## Mg2CdZnO4 (space group P4/mmm)
HSE06 results
calculated band gap: 1.8 eV

## wurtzite AlAs (space group P63mc), (11-20) surface, 8.0 Å film
HSE06 results
calculated band gap: 2.4 eV
measured: bulk AlAs (zinc blende, F-43m): band gap 2.15 eV (300 K, indirect)

## In2AlGaO6 (space group Cm)
SCAN results
calculated band gap: 2.7 eV

## GeTiO3 (space group R-3), 2D sheet, number of layers: 1
HSE06 results
calculated band gap: 2.9 eV